DFT results

Sc2Hf2C3 (scandium hafnium carbide) (space group C2/m, no. 12)
functional: DFT (r2SCAN)
elastic modulus c46: -1.8 GPa